With r²SCAN+U, we obtain for Na2Li2NpO4 [C2/m] a magnitude of the spin contribution to the neptunium magnetic moment in the presence of SOC of 2.41 μB.